Calculated properties

crystal, space group, case, method, remark, result
AgIn8(101) surface, #139, 8.2 Å film, PBEsol, doubtful, D(E) averaged from about 0.2 eV below to about 0.2 eV above EF 0.342 states/eV per atom
Sc2SiS(11-20) surface, #166, 5.5 Å film, r2SCAN, -, D(E) averaged from about 0.2 eV below to about 0.2 eV above EF 0.800 states/eV per atom
Ca2O2Cl3(010) surface, #12, 4.0 Å film, r2SCAN, -, D(E) averaged from about 0.2 eV below to about 0.2 eV above EF 0.780 states/eV per atom
Fe3Co2Pt(10-10) surface, #164, 7.0 Å film, HSE06, -, D(E) averaged from about 0.2 eV below to about 0.2 eV above EF 0.261 states/eV per atom; spin polarisation in the vicinity of the Fermi level 5.79 %